First-principles data

We ran HSE06 hybrid DFT on cubic SiC4 [Pn-3m, cubic] and found that its calculated minimum vertical gap between the valence and conduction bands is 4.96 eV.
When SrMg2Al2N4 [P4/m] is calculated with HSE06 hybrid DFT, the calculated minimum vertical gap between the valence and conduction bands is 3.95 eV, the crystallographic density Dx is 3.71 g/cm3 and the energy relative to the most stable decomposition products is -38 meV per atom.
We ran r2SCAN+rVV10 on Cs4Te3S3 [P21/m] and found that its calculated minimum vertical gap between the valence and conduction bands is 1.19 eV.
We ran r2SCAN+rVV10 on orthorhombic TlAgCd2Te4 [Pmn2_1, orthorhombic] and found that its calculated minimum vertical gap between the valence and conduction bands is 0.35 eV.
When orthorhombic Ba3SiTe5 [Pnma, orthorhombic] is calculated with HSE06 hybrid DFT, the calculated minimum vertical gap between the valence and conduction bands is 1.89 eV.
When tetragonal AuGaTe2 [I-42d, tetragonal] is calculated with HSE06 hybrid DFT, the calculated minimum vertical gap between the valence and conduction bands is 0.19 eV.
When Si2O(BO3)2 [P321] is calculated with r2SCAN meta-GGA, the calculated minimum vertical gap between the valence and conduction bands is 6.65 eV.
When orthorhombic Ga2GeSe [Pna2_1, orthorhombic] is calculated with HSE06 hybrid DFT, the calculated minimum vertical gap between the valence and conduction bands is 1.06 eV, the crystallographic density Dx is 5.03 g/cm3 and the energy relative to the most stable decomposition products is 10 meV per atom.
We ran HSE06 hybrid DFT on orthorhombic Cs2WO2Cl2F2 [Imm2, orthorhombic] and found that its calculated minimum vertical gap between the valence and conduction bands is 5.24 eV and its calculated fundamental gap including spin–orbit effects is 5.12 eV.
When orthorhombic EuBe8As2P4 [Immm, orthorhombic] is calculated with HSE06 hybrid DFT, the calculated minimum vertical gap between the valence and conduction bands is 0.21 eV.
When rhombohedral CuGeSbTeSe2 [R3m, rhombohedral] is calculated with HSE06 hybrid DFT, the calculated minimum vertical gap between the valence and conduction bands is 0.69 eV, the calculated fundamental gap including spin–orbit effects is 0.29 eV, the crystallographic density Dx is 6.03 g/cm3 and the energy relative to the most stable decomposition products is 109 meV per atom.
When trigonal Tl2SrSb4Si4O20 [P-31m, trigonal] is calculated with HSE06 hybrid DFT, the calculated minimum vertical gap between the valence and conduction bands is 4.42 eV.
When monoclinic DySi3O [P2_1/m, monoclinic] is calculated with HSE06 hybrid DFT (remark: 4f levels left out), the calculated minimum vertical gap between the valence and conduction bands is 1.33 eV.
We ran HSE06 hybrid DFT on tetragonal La3AgIn2S8 [I-42d, tetragonal] and found that its calculated minimum vertical gap between the valence and conduction bands is 3.08 eV.
When Sc4As2Se3 [Immm] is calculated with HSE06 hybrid DFT, the calculated minimum vertical gap between the valence and conduction bands is 0.82 eV.
When Al2H3F3 [R32] is calculated with r2SCAN meta-GGA, the calculated minimum vertical gap between the valence and conduction bands is 4.94 eV.
When tetragonal Fe3Ru3Al4Si6 [P-4n2, tetragonal] is calculated with HSE06 hybrid DFT, the calculated minimum vertical gap between the valence and conduction bands is 1.19 eV.
We ran r2SCAN+rVV10 on rhombohedral Sn3IrF3 [R-3c, rhombohedral] and found that its calculated minimum vertical gap between the valence and conduction bands is 1.20 eV.
We ran r2SCANh on γ-Sr3WO6 and found that its calculated minimum vertical gap between the valence and conduction bands is 4.42 eV, its crystallographic density Dx is 6.33 g/cm3 and its energy relative to the most stable decomposition products is -33 meV per atom.
When triclinic Li4Al2Ti5Nb4O25 [P1, triclinic] is calculated with HSEsol, the calculated minimum vertical gap between the valence and conduction bands is 4.06 eV, the crystallographic density Dx is 4.02 g/cm3 and the energy relative to the most stable decomposition products is 84 meV per atom.
We ran HSE06 hybrid DFT on triclinic Bi3Mg2Sb3O14 [P1, triclinic] and found that its calculated minimum vertical gap between the valence and conduction bands is 4.11 eV.
We ran HSE06 hybrid DFT on monoclinic ordered Hf0.25Zr1.75O3S [P2_1, monoclinic] and found that its calculated minimum vertical gap between the valence and conduction bands is 2.09 eV.
When monoclinic Li2ZnNi2TiO6 [C2/m, monoclinic] is calculated with HSE06 hybrid DFT, the calculated minimum vertical gap between the valence and conduction bands is 4.22 eV.
When orthorhombic SrGa2O4 [Pmmn, orthorhombic] is calculated with HSE06 hybrid DFT, the calculated minimum vertical gap between the valence and conduction bands is 4.86 eV and the calculated fundamental gap including spin–orbit effects is 4.75 eV. In the lab, SrGa2O4 (phase not stated) shows an optical gap of 4.7 eV (optical absorption).
When monoclinic Ag2CdSnO4 [C2/m, monoclinic] is calculated with r2SCAN meta-GGA, the calculated minimum vertical gap between the valence and conduction bands is 0.96 eV.
When tetragonal ZnGe3Si4As2 [I-4m2, tetragonal] is calculated with HSE06 hybrid DFT, the calculated minimum vertical gap between the valence and conduction bands is 0.70 eV.
We ran HSE06 hybrid DFT on orthorhombic LiGe3N4 [Aea2, orthorhombic] and found that its calculated minimum vertical gap between the valence and conduction bands is 3.94 eV.
When Ge3Sb4Te3 [R3m] is calculated with HSE06 hybrid DFT, the calculated minimum vertical gap between the valence and conduction bands is 0.59 eV.
We ran r2SCAN+rVV10 on monoclinic GaNbO4 [C2/m, monoclinic] and found that its calculated minimum vertical gap between the valence and conduction bands is 4.29 eV.
When orthorhombic NdOF [Pnma, orthorhombic] is calculated with HSE06 hybrid DFT (remark: 4f levels left out), the calculated minimum vertical gap between the valence and conduction bands is 6.66 eV and the calculated fundamental gap including spin–orbit effects is 6.50 eV.
When hexagonal CaP [P-62m, hexagonal] is calculated with HSE06 hybrid DFT, the calculated minimum vertical gap between the valence and conduction bands is 1.74 eV.
When orthorhombic ZrSnO4 [Pmmm, orthorhombic] is calculated with HSE06 hybrid DFT, the calculated minimum vertical gap between the valence and conduction bands is 3.66 eV.